At the TASK on r²SCAN geometries level, Si3Ge (P-4m2) with Ga on 4.17% of the Si sites (1.5×10²¹ cm⁻³) (ordered alloy, periodic array of neutral dopants, site beside 2 Si and 2 Ge, at the undoped r2SCAN lattice, site symmetry mm2, no spin-orbit coupling) (remark: not checked against measurements; another form is close in energy, and other methods may prefer it) shows a distance of EF below the VB edge (undoped host, equal number of holes, jellium countercharge) of 0.478 eV.

According to TASK on r²SCAN geometries, Ga-substituted 4H-SiC (P63mc, 2.78% of Si atoms replaced, dopant density 1.3×10²¹ cm⁻³) (neutral dopant in a periodic supercell, hexagonal site with 4 C neighbors, undoped r2SCAN lattice parameters, 3m site symmetry, without SOC) (remark: not checked against measurements; another form is close in energy, and other methods may prefer it) has an E_VBM − EF of 0.171 eV and an εc − εF of 3.063 eV.

At the LAK on r²SCAN+rVV10 geometries level, 2H-phase MoSe₂ (P63/mmc) with 1% As-for-Se substitution (dopant concentration 3.2×10²⁰ cm⁻³) (layered bulk, neutral dopants in a periodic supercell, undoped r2SCAN+rVV10 lattice parameters, without SOC) (remark: not checked against measurements) shows a distance of EF below the VB edge (undoped host, equal number of holes, jellium countercharge) of 0.182 eV.

According to DFT-r2SCAN, SiGe (space group F-43m) doped with 2.2×10²⁰ cm⁻³ In occupying 0.926% of the Si sublattice (non-SOC calculation, ordered alloy host at its undoped r2SCAN lattice constants, periodic neutral impurity array) (remark: not checked against measurements) has a Fermi level position below the VBM in a rigid-band model of the undoped host with the same number of holes of 0.137 eV and a rigid-band density of states at the Fermi level of the undoped host at the same hole concentration of 2.5e+21 per eV per cm³.

According to HSE06 on r²SCAN geometries, Si₃Ge in the P-4m2 structure with 12.5% Al occupancy of the Ge sublattice (1.5×10²¹ cm⁻³) (non-SOC calculation, ordered alloy host at its undoped r2SCAN lattice constants, periodic neutral impurity array) (remark: not checked against measurements) has a distance of EF below the VB edge (undoped host, equal number of holes, jellium countercharge) of 0.434 eV.

According to TASK on r²SCAN geometries, Ga-substituted 4H-SiC (P63mc, 2.08% of Si atoms replaced, dopant density 1.0×10²¹ cm⁻³) (neutral dopant in a periodic supercell, hexagonal site with 4 C neighbors, undoped r2SCAN lattice parameters, 3m site symmetry, without SOC) (remark: not checked against measurements; another form is close in energy, and other methods may prefer it) has a distance of EF below the VB edge (undoped host, equal number of holes, jellium countercharge) of 0.167 eV.

At the TASK on r²SCAN geometries level, InAs (F-43m) with a substitutional silicon concentration of 1.1×10²¹ cm⁻³ (6.25% of the arsenic sublattice) (periodic impurity array (q = 0), undoped r2SCAN+rVV10 latt. params., w/o SOC) (remark: not checked against measurements) shows a Fermi level position below the VBM in a rigid-band model of the undoped host with the same number of holes of 0.292 eV and a rigid-band density of states at the Fermi level of the undoped host at the same hole concentration of 6.1e+21 per eV per cm³.

According to DFT-r2SCAN, SiGe (space group F-43m) doped with 8.7×10²⁰ cm⁻³ B occupying 3.7% of the Ge sublattice (non-SOC calculation, ordered alloy host at its undoped r2SCAN lattice constants, periodic neutral impurity array) (remark: not checked against measurements) has an E_VBM − EF of 0.322 eV and an εc − εF of 1.071 eV.

According to TASK on r²SCAN geometries, the Fd-3m germanium host with indium impurities at 3.12% occupancy of the Ge site (1.4×10²¹ cm⁻³) (neutral dopants in a periodic supercell, undoped r2SCAN lattice parameters, without SOC, CBM taken at L) (remark: not checked against measurements) has a Fermi level position below the VBM in a rigid-band model of the undoped host with the same number of holes of 0.543 eV and a rigid-band density of states at the Fermi level of the undoped host at the same hole concentration of 4.4e+21 per eV per cm³.

At the TASK on r²SCAN+rVV10 geometries level, 2H-phase MoS₂ (P63/mmc) with 4.17% Ta-for-Mo substitution (dopant concentration 7.7×10²⁰ cm⁻³) (layered bulk, neutral dopants in a periodic supercell, undoped r2SCAN+rVV10 lattice parameters, without SOC) (remark: not checked against measurements) shows an E_VBM − EF of 0.365 eV and an εc − εF of 1.537 eV.

According to HSE06 on r²SCAN geometries, SiGe (F-43m) with a substitutional indium concentration of 1.5×10²¹ cm⁻³ (6.25% of the germanium sublattice) (non-SOC calculation, ordered alloy host at its undoped r2SCAN lattice constants, periodic neutral impurity array) (remark: not checked against measurements) has a Fermi level position below the VBM in a rigid-band model of the undoped host with the same number of holes of 0.446 eV and a rigid-band density of states at the Fermi level of the undoped host at the same hole concentration of 5.4e+21 per eV per cm³.

According to DFT-r2SCAN, Si₃Ge in the P-4m2 structure with 4.17% In occupancy of the Si sublattice (1.5×10²¹ cm⁻³) (ordered alloy, periodic array of neutral dopants, site beside 2 Si and 2 Ge, at the undoped r2SCAN lattice, site symmetry mm2, no spin-orbit coupling) (remark: not checked against measurements; another form is close in energy, and other methods may prefer it) has a distance of EF below the VB edge (undoped host, equal number of holes, jellium countercharge) of 0.428 eV.

According to LAK on r²SCAN+rVV10 geometries, 2H-WS2 (P63/mmc) with P on 2.08% of the S sites (7.7×10²⁰ cm⁻³) (bulk layered crystal, periodic array of neutral dopants, at the undoped r2SCAN+rVV10 lattice, no spin-orbit coupling) (remark: not checked against measurements) has a Fermi level position below the VBM in a rigid-band model of the undoped host with the same number of holes of 0.437 eV and a rigid-band density of states at the Fermi level of the undoped host at the same hole concentration of 3e+21 per eV per cm³.

According to TASK on r²SCAN+rVV10 geometries, 2H-WS2 (P63/mmc) with As on 2.08% of the S sites (7.7×10²⁰ cm⁻³) (bulk layered crystal, periodic array of neutral dopants, at the undoped r2SCAN+rVV10 lattice, no spin-orbit coupling) (remark: not checked against measurements) has a distance of EF below the VB edge (undoped host, equal number of holes, jellium countercharge) of 0.440 eV.

At the LAK on r²SCAN geometries level, 4.5×10²⁰ cm⁻³ Ga-doped SiC (polytype 3C, F-43m, Si-site dopant fraction 0.926%) (non-SOC calculation, ordered array of neutral impurities, host at its undoped r2SCAN lattice constants) (remark: not checked against measurements) shows a Fermi level position below the VBM in a rigid-band model of the undoped host with the same number of holes of 0.068 eV and a rigid-band density of states at the Fermi level of the undoped host at the same hole concentration of 9.3e+21 per eV per cm³.

At the TASK on r²SCAN geometries level, InP (space group F-43m) doped with 6.1×10²⁰ cm⁻³ Si occupying 3.12% of the P sublattice (periodic impurity array (q = 0), undoped r2SCAN+rVV10 latt. params., w/o SOC) (remark: not checked against measurements) shows a distance of EF below the VB edge (undoped host, equal number of holes, jellium countercharge) of 0.182 eV.

At the TASK on r²SCAN geometries level, InAs (space group F-43m) doped with 6.6×10²⁰ cm⁻³ Zn occupying 3.7% of the In sublattice (periodic impurity array (q = 0), undoped r2SCAN+rVV10 latt. params., w/o SOC) (remark: not checked against measurements) shows a distance of EF below the VB edge (undoped host, equal number of holes, jellium countercharge) of 0.209 eV.

At the TASK on r²SCAN geometries level, the 3C polytype of SiC (F-43m) with gallium substituting for 6.25% of the silicon at a dopant density of 3.0×10²¹ cm⁻³ (non-SOC calculation, ordered array of neutral impurities, host at its undoped r2SCAN lattice constants) (remark: not checked against measurements) shows an E_VBM − EF of 0.217 eV and an εc − εF of 2.221 eV.

At the LAK on r²SCAN geometries level, Si₃Ge in the P-4m2 structure with 4.17% Al occupancy of the Si sublattice (1.5×10²¹ cm⁻³) (ordered alloy, periodic array of neutral dopants, site beside 2 Si and 2 Ge, at the undoped r2SCAN lattice, site symmetry mm2, no spin-orbit coupling) (remark: not checked against measurements; another form is close in energy, and other methods may prefer it) shows a Fermi level position below the VBM in a rigid-band model of the undoped host with the same number of holes of 0.422 eV and a rigid-band density of states at the Fermi level of the undoped host at the same hole concentration of 6e+21 per eV per cm³.

At the LAK on r²SCAN+rVV10 geometries level, 2H-MoSe₂ (space group P63/mmc) doped with 2.0×10²¹ cm⁻³ tantalum occupying 12.5% of the molybdenum sites (layered bulk, neutral dopants in a periodic supercell, undoped r2SCAN+rVV10 lattice parameters, without SOC) (remark: not checked against measurements) shows a Fermi level position below the VBM in a rigid-band model of the undoped host with the same number of holes of 0.464 eV and a rigid-band density of states at the Fermi level of the undoped host at the same hole concentration of 1.3e+22 per eV per cm³.

According to DFT-r2SCAN, Ge (Fd-3m) with In on 0.781% of the Ge sites (3.4×10²⁰ cm⁻³) (periodic array of neutral dopants, at the undoped r2SCAN lattice, no spin-orbit coupling, conduction band edge taken at L) (remark: not checked against measurements) has a distance of EF below the VB edge (undoped host, equal number of holes, jellium countercharge) of 0.214 eV.

At the TASK on r²SCAN geometries level, GaAs (F-43m) with a substitutional magnesium concentration of 1.4×10²¹ cm⁻³ (6.25% of the gallium sublattice) (non-SOC calculation, ordered array of neutral impurities, host at its undoped r2SCAN lattice constants) (remark: not checked against measurements) shows a Fermi level position below the VBM in a rigid-band model of the undoped host with the same number of holes of 0.364 eV and a rigid-band density of states at the Fermi level of the undoped host at the same hole concentration of 6.1e+21 per eV per cm³.

At the LAK on r²SCAN+rVV10 geometries level, 2H-WSe2 (P63/mmc) with Nb on 4.17% of the W sites (6.7×10²⁰ cm⁻³) (bulk layered crystal, periodic array of neutral dopants, at the undoped r2SCAN+rVV10 lattice, no spin-orbit coupling) (remark: not checked against measurements) shows a Fermi level position below the VBM in a rigid-band model of the undoped host with the same number of holes of 0.300 eV and a rigid-band density of states at the Fermi level of the undoped host at the same hole concentration of 5.2e+21 per eV per cm³.

According to DFT-r2SCAN, the Fd-3m germanium host with thallium impurities at 3.12% occupancy of the Ge site (1.4×10²¹ cm⁻³) (neutral dopants in a periodic supercell, undoped r2SCAN lattice parameters, without SOC, CBM taken at L) (remark: not checked against measurements) has a Fermi level position below the VBM in a rigid-band model of the undoped host with the same number of holes of 0.495 eV and a rigid-band density of states at the Fermi level of the undoped host at the same hole concentration of 4.8e+21 per eV per cm³.

According to LAK on r²SCAN geometries, GaAs (space group F-43m) doped with 3.4×10²⁰ cm⁻³ Mg occupying 1.56% of the Ga sublattice (non-SOC calculation, ordered array of neutral impurities, host at its undoped r2SCAN lattice constants) (remark: not checked against measurements) has a Fermi level position below the VBM in a rigid-band model of the undoped host with the same number of holes of 0.141 eV and a rigid-band density of states at the Fermi level of the undoped host at the same hole concentration of 3.7e+21 per eV per cm³.

At the DFT-r2SCAN level, InAs (F-43m) with a substitutional zinc concentration of 1.1×10²¹ cm⁻³ (6.25% of the indium sublattice) (periodic impurity array (q = 0), undoped r2SCAN+rVV10 latt. params., w/o SOC) (remark: not checked against measurements) shows a distance of EF below the VB edge (undoped host, equal number of holes, jellium countercharge) of 0.280 eV.

At the LAK on r²SCAN geometries level, Si (Fd-3m) doped with 1.56 at.% substitutional Ga (7.7×10²⁰ cm⁻³) (non-SOC calculation, ordered array of neutral impurities, host at its undoped r2SCAN lattice constants) (remark: not checked against measurements) shows a distance of EF below the VB edge (undoped host, equal number of holes, jellium countercharge) of 0.254 eV.

At the TASK on r²SCAN geometries level, SiGe (F-43m) with Tl on 1.56% of the Ge sites (3.7×10²⁰ cm⁻³) (ordered alloy, periodic array of neutral dopants, at the undoped r2SCAN lattice, no spin-orbit coupling) (remark: not checked against measurements) shows an E_VBM − EF of 0.202 eV and an εc − εF of 1.191 eV.

According to LAK on r²SCAN geometries, SiGe (space group F-43m) doped with 2.2×10²⁰ cm⁻³ B occupying 0.926% of the Ge sublattice (non-SOC calculation, ordered alloy host at its undoped r2SCAN lattice constants, periodic neutral impurity array) (remark: not checked against measurements) has an E_VBM − EF of 0.132 eV and an εc − εF of 1.236 eV.

According to TASK on r²SCAN+rVV10 geometries, 2H-phase MoSe₂ (P63/mmc) with 3.12% V-for-Mo substitution (dopant concentration 5.0×10²⁰ cm⁻³) (layered bulk, neutral dopants in a periodic supercell, undoped r2SCAN+rVV10 lattice parameters, without SOC) (remark: not checked against measurements; the sampled k-points may miss some valleys) has a distance of EF below the VB edge (undoped host, equal number of holes, jellium countercharge) of 0.253 eV.

According to DFT-r2SCAN, Si3Ge (P-4m2) with Ga on 12.5% of the Ge sites (1.5×10²¹ cm⁻³) (ordered alloy, periodic array of neutral dopants, at the undoped r2SCAN lattice, no spin-orbit coupling) (remark: not checked against measurements) has an E_VBM − EF of 0.410 eV and an εc − εF of 0.900 eV.

According to LAK on r²SCAN geometries, SiGe (F-43m) with Al on 6.25% of the Si sites (1.5×10²¹ cm⁻³) (ordered alloy, periodic array of neutral dopants, at the undoped r2SCAN lattice, no spin-orbit coupling) (remark: not checked against measurements) has an E_VBM − EF of 0.403 eV and an εc − εF of 1.436 eV.